{"formula": "rutile tin dioxide", "case": "defect pair of an aluminum dopant on a tin site and a tantalum dopant on a tin site, charge +1, spin 1/2, about Cs symmetry, nucleus: O with 1 Al at 1.93 Å and 2 Sn at 2.10 Å, 2.7 Å from the atom with the most spin, mean of 2 alike", "xc": "PBEsol on HSE06 geometries", "isotropic ¹⁷O hyperfine coupling a [MHz]": -3.83, "axial ¹⁷O hyperfine coupling b (A∥ = a + 2b) [MHz]": -11.9, "quadrupole coupling eQVzz/h of ¹⁷O [MHz]": 4.92, "net spin on the atom (in its Voronoi cell) [electrons]": 0.078}
{"formula": "zinc-blende ZnSe", "sg": "F-43m", "case": "selenium vacancy, total magnetic moment 0 μB for q = +2 and 1 μB for q = +1", "xc": "r²SCAN", "remark": "one charge is never the lowest (negative U); from an extrapolated curve; such values missed their lab check", "relaxation energy (charge +1, from the geometry of charge +2) [eV]": 0.77}
{"formula": "OH-terminated α-cristobalite SiO2(101) with 4.9 OH nm⁻² as single silanols", "case": "reaction O-Ti(OMe)3* + H2O → O-Ti(OH)(OMe)2* + MeOH (co-reactant's ligand exchange; following O-H* + Ti(OMe)4 → O-Ti(OMe)3* + MeOH; the grafted Ti is bonded to one O and one OH of the surface), simulation box cross-sectional area: 1.63 nm2", "xc": "HSE06-D3(BJ)//r2SCAN+rVV10 with a CCSD(T) cluster correction", "remark": "not checked against measurements", "adsorption energy before reaction (negative if bound) [eV]": -0.74, "reaction energy (from the separated reactants to the separated products) [eV]": 0.18, "reaction energy (from the separated reactants to the adsorbed products, before desorption) [eV]": -0.59, "desorption energy of the gaseous product [eV]": 0.77}
{"formula": "wurtzite GaN", "sg": "P63mc", "case": "Pd on Ga's site, charge -1, spin 1, about Cs symmetry, nucleus: Pd with 4 N at 2.14 to 2.16 Å, part of the defect and with the most spin", "xc": "PBEsol on HSE06 geometries", "remark": "transition-metal guests' couplings missed their lab check; the orbital term is left out, and may be large", "isotropic ¹⁰⁵Pd hyperfine coupling a [MHz]": 33.0, "axial ¹⁰⁵Pd hyperfine coupling b (A∥ = a + 2b) [MHz]": -11.3}
{"formula": "non-crystalline Ga-Zn oxide of metal composition Ga:Zn = 1:1", "case": "Ga atom (with a share of the trapped electrons; neighbours O at 1.87, 1.88 and 1.95 Å; nearest metal Zn at 2.39 Å; 1.68 Å from the defect) at an O vacancy (charge 0; the missing O was bonded to 2 Ga and 1 Zn; nearest metals Ga at 1.7 Å, Zn at 1.9 Å, Ga at 2.9 Å, Ga at 3.0 Å and Ga at 3.6 Å)", "xc": "LAK ΔSCF on r2SCAN geometries", "remark": "not checked against measurements; a learned potential made the glass; includes a lasting rearrangement of the glass", "core-level Ga 2p binding-energy shift (relative to its element's mean in the defect-free film) [eV]": -0.41}
{"formula": "Nb4N3", "sg": "I4/mmm", "case": "Os migration by the interstitial mechanism", "xc": "r²SCAN", "remark": "not checked against measurements", "migration barrier (within the (001) plane) [eV]": 2.97, "upper bound on the migration barrier (in all three dimensions) [eV]": 3.36, "solution energy at the highest saddle (against bulk Os) [eV]": 9.27}
{"formula": "hydroxylated wurtzite ZnO(0001) surface with 5.6 OH per nm² in bridge sites", "case": "surface Zn atom (bonded to 3 O, and to O of the adsorbate; 1.4 Å below the adsorbate-free surface's top heavy atom) beside the adsorbed product of the step O-GaMe2* + H2O → O-GaMe(OH)* + CH4 (earlier: GaMe3 binds at O-H and loses Me as CH4), coverage 0.92 × 10¹⁴ cm⁻²", "xc": "HSE06 ΔSCF on r2SCAN+rVV10 geometries", "remark": "its lab check passed, but had no case like this; the slab has an unscreened polarization field; the slab's own field lowers the top's lines by roughly 0.2 eV against the substrate's; its calibration, in a metal, may not carry over; the product may have lower forms", "core-level Zn 2p3/2 binding energy (from the vacuum level of the adsorbate-free surface, calibrated to one measured line) [eV]": 1024.05}
{"formula": "oxygen vacancy near the a-La2O3/a-SiO2 interface", "case": "5.8 Å from interface 2 in a-SiO2, coordinated by 2 Si", "xc": "HSE06", "remark": "one site in one model; includes a wider rearrangement of the stack; not converged with the cell's size; an unsure charge correction; this method missed its lab check", "effective correlation energy U (charge +1) [eV]": -3.24}
{"formula": "hydroxylated bixbyite In2O3(111), OH_br density = 3.4 nm⁻² (br = bridging)", "case": "reaction O-InMe2* + O3 → O-InMe(OOOMe)* (oxidant's insertion; following O-H* + InMe3 → O-InMe2* + CH4; the grafted In is bonded to one O and one OH of the surface), slab model with a 1.78 nm² lateral cell", "xc": "r2SCAN+rVV10", "remark": "the surface has already gained unpaired spins", "zero-point correction to the adsorption energy before reaction [eV]": -0.03}
{"formula": "H_i defect near the interface of nitrided SiO2 on the (11-20) face of 4H-SiC", "case": "amorphous SiO2 layer, 2.3 Å away from interface 1, bonded to 1 nitrogen when the charge is +1 and to 1 silicon when it is -1", "xc": "HSE06", "remark": "one site in one model", "net spin moment (charge state 0) [μB]": 1, "intrinsic atomic orbital (IAO) charge of the H atom (charge state 0) [e]": 0.00, "largest Hirshfeld spin of one atom, on H (charge state 0) [μB]": 0.71}
{"formula": "polar o-phase (Pca21) ZrO2 containing uncompensated O vacancies at a site concentration of 3.12%", "case": "Zr32O62 supercell in its lowest-energy orientation, clamped to the -2% biaxially strained (001) plane of the polar phase", "xc": "LDA", "remark": "not checked against measurements", "energy relative to the polar Pca21 film [meV per formula unit]": -20.4}
{"formula": "one Ga_Ti substitutional defect at 4.2 Å depth under the TiN(100) surface", "xc": "r2SCAN+rVV10 on rescaled rev-vdW-DF2 geometries", "remark": "the same calculation in rev-vdW-DF2 missed its lab check on pure metals", "substitution energy (Ga taken from gaseous GaH3 minus 3/2 H2, Ti returned to solid Ti) [eV]": 2.84}
{"formula": "clean Cu(100)", "case": "C atom (bonded to 2 C and N, and to Cu of the surface) of intact adsorbed aniline, coverage 0.99 × 10¹⁴ cm⁻²", "xc": "PBEsol ΔSCF on r2SCAN+rVV10 geometries", "remark": "not checked against measurements", "core-level C 1s binding-energy shift (relative to C bonded to N and 2 C in gaseous aniline, after adding the adsorbate-free surface's work function) [eV]": -0.87}
{"formula": "beta-yttrium fluoride", "case": "bromine dopant on a fluorine site, site 4c, coordination 3 Y + 8 F, d_mean = 2.63 Å", "xc": "DD-RSH-CAM", "distance from the Br atom to its nearest neighbour, Y (charge 0) [Å]": 2.61, "displacement of the Br atom from the lattice site (charge 0) [Å]": 0.17, "distance from the Br atom to its nearest neighbour, Y (charge -2) [Å]": 2.67, "displacement of the Br atom from the lattice site (charge -2) [Å]": 0.29, "distance from the Br atom to its nearest neighbour, Y (charge -3) [Å]": 2.66, "displacement of the Br atom from the lattice site (charge -3) [Å]": 0.30}
{"formula": "SiH3Cl(ads) → SiH3(ads) + Cl(ads) on Si-terminated tetragonal MoSi2(112), C6H6-precovered at 1.8 nm⁻²", "case": "slab area 1.65 × 10⁻¹⁴ cm² per cell", "xc": "r2SCAN+rVV10//rev-vdW-DF2", "remark": "the same calculation in rev-vdW-DF2 missed its lab check on clean surfaces' barriers; an adsorbed state may be short-lived", "reverse activation barrier from the separately adsorbed products [eV]": 1.61}
{"formula": "H interstitial in amorphous In-Ga-Zn-O (In:Ga:Zn = 2:1:3)", "case": "162-atom cell, configuration 7", "xc": "DD-PBE0 + transition-state theory with r2SCAN prefactors", "remark": "a learned potential made the glass; the activation energy is too high, to judge by measurements", "log10 of the defect's diffusivity in cm²/s (charge +1, at 100 °C)": -17.3, "log10 of the defect's diffusivity in cm²/s (charge +1, at 200 °C)": -14.0, "log10 of the defect's diffusivity in cm²/s (charge +1, at 300 °C)": -11.9}